Computed values

## In-Ga-O in the amorphous phase (In:Ga at. ratio 2:1), In atom (bonded to 6 O; 3.55 Å from the defect) at interstitial H (charge -1; as H on metal; nearest metals Ga at 1.6 Å, In at 2.3 Å, In at 2.9 Å, In at 3.5 Å and In at 3.6 Å)
HSE06 on r²SCAN geometries results
remark: such values missed their lab check, which had only other elements; a learned potential made the glass; usually not the lowest form at this charge; includes a lasting rearrangement of the glass; the sign means little, as η is near 1
quadrupole coupling constant C_Q of ¹¹⁵In: 206 MHz

## theta-Al2O3, Hf–Si defect pair (Hf(Al)–Si(Al)), charge -1, spin 1/2, on the Al site with 4 O at a mean 1.77 Å and the Al site with 6 O at a mean 1.93 Å, about Cs symmetry, nucleus: Al with 6 O at 1.82 to 2.03 Å, 4.59 Å from the atom with the most spin
DD-PBE0 on HSE06 geometries results
remark: the isotropic part lacks core polarization
isotropic component of the aluminum-27 hyperfine interaction: 39.3 MHz
²⁷Al anisotropic hyperfine constant b (A∥ = a + 2b): 1.92 MHz

## Ge, As–vacancy defect pair (As(Ge)–Vac(Ge)), at the measured lattice, charge -2, spin 1/2, about Cs symmetry, nucleus: Ge with 4 Ge at 2.46 to 2.53 Å, 2.53 Å from the atom with the most spin, mean of 2 alike
PBEsol on HSE06 geometries results
remark: probably depends on the cell's size; sensitive to the k-mesh; the isotropic part lacks core polarization
isotropic ⁷³Ge hyperfine constant: -19.6 MHz
⁷³Ge axial hyperfine parameter b (defined by A∥ = a + 2b): -2.60 MHz

## near-interfacial V_O in an amorphous HfO2/Al2O3 bilayer, both layers amorphous, 3.0 Å into the amorphous HfO2 from interface 1, at a site bonded to 3 Hf
HSE results
remark: one site in one model; a metastable level; this method missed its lab check; includes rebonding
energy of the vertical +1 → 0 charge transition level measured from the valence band edge of amorphous HfO2: 5.08 eV
Franck-Condon shift in the final state of the +1 → 0 charge transition: 1.18 eV
energy of the vertical 0 → +1 charge transition level measured from the valence band edge of amorphous HfO2: 2.55 eV
Franck-Condon shift in the final state of the 0 → +1 charge transition: 1.36 eV
mass-weighted structural difference between the equilibrium geometries in charge states +1 and 0: 22.2 amu^½ Å

## the reactant complex of the gas-phase ligand exchange Ir(acac)3 + BH3 → IrH(acac)2 + BH2OC(CH3)(CHC(CH3)(O)), singlet; acac: acetylacetonate
ωB97X-D3(BJ) results
entropy difference ΔS vs. free reactants (298 K, 1 bar): -146.1 J/(mol K)
Σq_Hirshfeld (atoms of reactant 1): 0.38 e

## MgO, F–vacancy defect pair (F(O)–Vac(Mg)), charge +1, spin 1, about Cs symmetry, nucleus: O with 5 Mg at 2.12 to 2.23 Å, with the most spin
r²SCAN on HSE06 geometries results
remark: HSE06, which gave the structure, may spread the hole too far
¹⁷O quadrupole coupling constant: -10.9 MHz
site spin magnetisation (Voronoi-cell integration): 0.611 electrons

## the gas-phase ligand exchange Ni(CH2CHCH2)Cp + Al(C2H5)3 → Ni(C2H5)Cp + Al(CH2CHCH2)(C2H5)2
PW6B95-D3(BJ)//ωB97X-D3(BJ) results
remark: not checked against measurements
enthalpy of reaction at 298 K: 76.6 kJ mol⁻¹

## the reaction SiH3CH3* → CH3* + SiH3* on Si-terminated C54-TiSi2(111) precovered with 8.8 Si per nm², 1.36 nm² cell
harmonic transition-state theory on RPBE//rev-vdW-DF2 results
log10 of the reverse rate coefficient in s⁻¹ per surface site at 300 °C, for unit coverages of the reacting species: -8.5
log10 of the reactive uptake coefficient per gas-surface collision at T = 300 °C: -20.9

## surface-hydroxylated m-ZrO2(-111) (4.5 OH_br/nm²), F atom (bonded to Cl; accepting an H bond from O) of intact adsorbed ClF3, coverage 0.75 per nm²
r²SCAN on r²SCAN+rVV10 geometries results
remark: at best metastable, as a reacted form is lower
F Bader charge (ground state): -0.47 e

## wurtzite GaN (P63mc), interstitial W, charge +2, spin 1, about Cs symmetry, nucleus: Ga with 4 N at 1.91 to 2.00 Å, 2.86 Å from the atom with the most spin
HSE results
site spin magnetisation (Voronoi-cell integration): 0.016 electrons
N_s↑ − N_s↓ in the atom's PAW sphere: 0.005 electrons
p-orbital spin population in the atom's PAW sphere: 0.003 electrons
N_d↑ − N_d↓ in the atom's PAW sphere: 0.006 electrons

## hydroxylated monoclinic HfO2(-111), with 2.3 terminal OH and 2.3 bridging OH per nm², reaction O-H* + GaCl3 → O-GaCl2* + HCl (first ligand exchange), 1.31 nm² cell
transition-state theory on rev-vdW-DF2//r²SCAN+rVV10 results
remark: r2SCAN+rVV10 missed its lab check on barriers; a higher saddle may lie on the way; the products lie above the transition state
log10 k for the surface reaction of the adsorbed reactant (k in s⁻¹, 100 °C): -3.9
log10 k for the surface reaction of the adsorbed reactant (k in s⁻¹, 200 °C): -0.5
log10 k for the surface reaction of the adsorbed reactant (k in s⁻¹, 300 °C): 1.8
log10 k for the surface reaction of the adsorbed reactant (k in s⁻¹, 400 °C): 3.3

## HCO adsorbed on Rh(111) precovered with 2.5 Me-amd per nm², 1.57 nm² cell, Me-amd: N,N'-dimethylacetamidinate
rev-vdW-DF2 results
shortest C–Rh bond length between adsorbate and surface: 2.07 Å
shortest O–Rh bond length between adsorbate and surface: 2.11 Å
intra-adsorbate C–H bond length: 1.11 Å
intra-adsorbate C–O bond length: 1.30 Å

## Al–N bond scission in Al(OH)2(H2O)-NH2, a molecular model of AlN, via acidic hydrolysis with H3O⁺ in water, 3 further explicit waters, etchant at 1 mol/L, hydrolysis
DLPNO-CCSD(T)/CBS//B3LYP-D4 plus ωB97M-V/SMD solvation results
remark: this method missed its lab check; the metal has fewer neighbors than in many solids, so may react far more easily than its film; the metal may hold too few waters; ωB97M-V's barriers on metals are below measured ones
activation free energy at 25 °C (largest rise from the reactants or any earlier minimum): 40.5 kJ mol⁻¹
log10 of the Eyring rate constant per bond (s⁻¹) at 25 °C and 1 M etchant: 5.7

## gaseous CHF2CHF2, name: 1,1,2,2-tetrafluoroethane
G0W0@ωB97X-D3(BJ)//ωB97X-D3(BJ) results
ionization energy of occupied level 1, counted from the highest, degenerate levels grouped: 13.2 eV
ionization energy of occupied level 2, counted from the highest, degenerate levels grouped: 15.1 eV
ionization energy of occupied level 3, counted from the highest, degenerate levels grouped: 15.4 eV
ionization energy of occupied level 4, counted from the highest, degenerate levels grouped: 15.8 eV
ionization energy of occupied level 5, counted from the highest, degenerate levels grouped: 15.9 eV
ionization energy of occupied level 6, counted from the highest, degenerate levels grouped: 16.4 eV

## AuAl2 (Fm-3m), free-standing 1.49 nm diameter [110] nanowire, 41 atoms per repeat, as Al27Au14
r²SCAN results
remark: partly reconstructed from the ideal cut
Fermi-level DOS per atom: 0.351 states/(eV atom)

## amorphous form of In2O3, O atom (bonded to 3 In; 3.11 Å from the defect) at an O vacancy with one H 2.8 Å away (charge -1; as H on metal; the missing O was bonded to 4 In; the metals nearest to the vacant site are In at 1.8 Å, In at 2.1 Å, In at 2.1 Å, In at 2.6 Å and In at 3.7 Å)
r²SCAN results
remark: not checked against measurements; a learned potential made the glass; it may ionize in a larger cell; metals trap two of the electrons, and in HSE06 such forms are almost never as stable as charge +1; without the cell's charged background, about 0.2 eV higher per unit of positive charge; with the core hole its sign may differ
ΔE_B(O 1s, initial state) with respect to the pristine-film O average: -0.24 eV
defect-induced initial-state shift in the O 1s binding energy of the same atom: 0.01 eV

## an O vacancy near the interface of HfSiO4 on Si(001), 2.9 Å into the amorphous HfSiO4 from interface 2, the lower (001) face of Si against HfSiO4, at a site bonded to 3 Hf
r²SCAN results
remark: one site in one model; one charge is only metastable; includes a wider rearrangement of the stack; the carrier is trapped on other atoms nearby; not converged with the cell's size; the same calculation in HSE06 missed its lab check
ε(+1/0) − E_VBM, Si: -0.28 eV

## In-Zn-O in the amorphous phase (In:Zn at. ratio 1:3), O atom (bonded to 1 In and 3 Zn at 2.00 to 2.08 Å), defect-free, quenched sample 7
r²SCAN with semicore states results
remark: such values missed their lab check; a learned potential made the glass; the sign means little, as η is near 1
C_Q(¹⁷O): -1.75 MHz

## gas-phase reaction Rh(OH)2Cl + H2O → Rh(OH)3 + HCl
ωB97X-D3(BJ) results
entropy of reaction at 298 K and 1 bar: -22.7 J/(mol K)
ΔZPVE from reactants to products: -4.1 kJ mol⁻¹

## a-InGaZnO4 cooled at a rate of 3 × 10¹² K/s, O atom (bonded to 1 In, 1 Ga and 2 Zn; 3.21 Å from the defect) at an O vacancy holding one H (charge +1; as H on metal; the missing O was bonded to 1 In, 1 Ga and 1 Zn; nearest metals Ga at 1.9 Å, Zn at 1.9 Å, In at 2.2 Å, Ga at 3.5 Å and Ga at 3.5 Å)
HSE06 on r²SCAN geometries results
remark: such values missed their lab check; a learned potential made the glass
C_Q(¹⁷O): 2.73 MHz

## hydroxylated α-cristobalite SiO2(101) (single silanols, 4.9 OH/nm²), band of the antisymmetric C-H stretch of CH3 bonded to Si (6 modes per cell) at the reacting site before the step O-SiMe3* + Al2Me6 → O-Al2Me5* + SiMe4 (earlier: SiMe3(NMe2) binds at O-H and loses NMe2 as HNMe2), 1.6 nm² cell
r²SCAN+rVV10 results
remark: such values missed their lab check in r2SCAN+rVV10
intensity-weighted centroid of the harmonic frequencies: 3094 1/cm
fundamental frequency in the Morse oscillator model: 2968 1/cm
harmonic frequency of the deuterated isotopologue (D replacing H): 2288 1/cm

## one Ta atom adsorbed on the Mo(110) slab with an applied equibiaxial tensile strain of 1.5%
RPBE results
remark: not checked against measurements
ΔE_hop, easy direction: 0.529 eV

## 4H-SiC (P63mc), Rh substituting for Si (Rh(Si)), 4H polytype, charge -2, spin 3/2, on the hexagonal site of Si, about C3v symmetry
DD-PBE0 on HSE06 geometries results
summed spin population Σρ(C): 1.11 electrons
summed spin population Σρ(Rh): 1.36 electrons
summed spin population Σρ(Si): 0.53 electrons

## wurtzite AlN(0001) sandwiched between short-circuited Ru(0001) electrodes, 8 cation planes thick, hcp Ru strained to fit the film, abrupt single-domain model, with 1/3 N added for each outermost cation at its top interface, polarized away from the top interface
PBEsol with a finer k-mesh on r²SCAN+rVV10 geometries results
remark: not checked against measurements; includes any change in the interface's reconstruction
energy of the N-enriched interface relative to the stoichiometric one (N2 reservoir at 0 K, no corrections): 0.50 eV per N added